Simulation summary

When Rb2PdOSe [Imm2, orthorhombic] is calculated with RS-DDH, the theoretical smallest direct gap is 3.204 eV.
We ran r²SCAN+D3(BJ) on SeO3 (selenium trioxide) [P21/c, monoclinic] (remark: without LO-TO splitting) and found that its highest zone-center phonon is 1066 cm-1.
We ran EAM (force field) on Ta3Ni [Pm-3n, cubic] and found that its longitudinal speed of sound in a polycrystal is 3.554 km/s, its transverse speed of sound in a polycrystal is 1.608 km/s and its elastic Debye temperature is 211.8 K.
We ran HSE06+BSE on C3BrN [P21/m, monoclinic] and found that its binding energy of the lowest direct exciton is 2.443 eV.
We ran LAK on Mg2IrCu3 [R-3m, rhombohedral] and found that its theoretical band gap is 0.00 eV.
We ran DFT-LDA on Li2TaBiO6 [R3, rhombohedral] and found that its volume is 10.8 Å³/atom.
We ran DFT (PBEsol) on Pt3Rh [Pm-3m, cubic] and found that its resistivity at 300 K is 8.2 μΩ cm.
We ran MACE-MPA-0 (machine-learned potential) on CuMn2As2O8 [P-1, triclinic] (remark: without LO-TO splitting) and found that its highest zone-center phonon is 810 cm-1.
We ran HSE06 hybrid DFT on Li3TaS3Te [R3m] (remark: doubtful: it includes the strain energy of another functional's geometry) and found that its formation energy is -1.18 eV/atom.
We ran r2SCAN meta-GGA on Ta6AlGe [Pm-3] and found that its volume is 17.2 Å³/atom.
When Li2RuIn [F-43m, cubic] is calculated with r2SCAN meta-GGA, the density of states within about 0.2 eV of the Fermi level is 0.498 states/eV per atom, the mean Fermi velocity is 4.580 10⁵ m/s, the Drude plasma energy (mean over directions) is 4.661 eV and the resistivity times mean free path, ρλ (mean over directions) is 12.09 10⁻¹⁶ Ω m².
When Ag2O3 [Fdd2] (-2% biaxial strain in the (100) plane) is calculated with MACE-MPA-0 (machine-learned potential) (remark: without LO-TO splitting), the highest zone-center phonon is 494 cm-1.
When Ba4Sc4AsP3 [I4mm] is calculated with r2SCAN meta-GGA, the density is 3.795 g/cm³, the mean distance to the nearest neighbour is 2.928 Å, the lattice constant a is 6.063 Å, the lattice constant c is 21.35 Å, the mean distance from As to its 4 nearest neighbours is 2.773 Å and the mean distance from P to its 4 nearest neighbours is 2.684 Å.
We ran DFT (PBEsol) on Ba2CoGa [R3m, rhombohedral] (+1% uniaxial strain along [11-20], other dimensions held) and found that its density of states within about 0.2 eV of the Fermi level is 1.170 states/eV per atom, its energy relative to the unstrained cell is 0.374 meV/atom and its uniaxial stress, positive in tension is 0.330 GPa.
When Zr3C2P [P63/mmc] is calculated with DFT-LDA, the density of states within about 0.4 eV of the Fermi level is 0.303 states/eV per atom.
We ran AM05 on Hf2GaP [P63/mmc] and found that its density of states within about 0.2 eV of the Fermi level is 0.343 states/eV per atom.